First-principles data

Within PET-OMAD-S (machine-learned potential), ordered Sr$_{0.5}$Ca$_{1.5}$ZnWO$_6$ (space group P1) is found to have an atomic volume of 12 Å³ per atom. Sn2CSi9 (space group P3) was studied in r²SCAN (remark: doubtful: the gap is so narrow that the bands may be inverted), where its electron band mass equals 0.33 m0. CGeSi$_4$ (space group P3m1) was studied in GGA-PBEsol, where its a-axis lattice constant equals 3.605 angstrom and its cell parameter along the c axis equals 9.034 angstrom. the ordered Sc$_{0.8}$Al$_{0.2}$N (010) surface (space group Immm) (4.4 Å slab) was studied in HSE03, where its calculated minimum direct band gap equals 1.685 eV. the AlCaInO$_4$ (11$\bar{2}$0) surface (space group R3m) (5.1 Å slab) was studied in GGA-PBE, where its IP equals 5.0 eV. Within PBE+D3, a Ge-on-As substitution (GeAs) in zinc-blende AsIn (12.5% Ge substitution) is found to have a calculated E$_{LUMO}$ − E$_{HOMO}$ of 0.000 eV. CGe$_7$ (space group Cm) was studied in r²SCAN, where its calculated band gap equals 0.0 eV. the GeSiW (110) surface (space group P4/mmm) (9.2 Å slab) was studied in GGA-PBE (remark: doubtful), where its mean density of states in a window of roughly ±0.2 eV centred on E$_F$ equals 0.505 states/eV per atom. Within LDA, AuBi$_2$PdSn$_6$ (space group P2) (remark: doubtful) is found to have a mean density of states in a window of roughly ±0.2 eV centred on E$_F$ of 0.383 states/eV per atom. Within GGA-PBE, a sheet of InGaSeTe (remark: doubtful) is found to have an E$_{vac}$ − E$_{CBM}$ of 4.5 eV. Within LDA, S$_2$SbSe$_2$Ta (space group P$\bar{6}$m2) is found to have a mean density of states in a window of roughly ±0.4 eV centred on E$_F$ of 0.560 states/eV per atom. The (100) surface of SrCa2F6 (space group I4/mmm) (5.9 Å film) was studied in HSE06@PBE, where its calculated minimum direct band gap equals 7.272 eV.